Calculations on Ti4Co2Al3Ga3 (I4/mmm, #139) with hybrid DFT (HSE06) (remark: doubtful) yield a mixing enthalpy with respect to P4/mmm Ti2CoAl3 and P4/mmm Ti2CoGa3 of -20.13 meV atom⁻¹.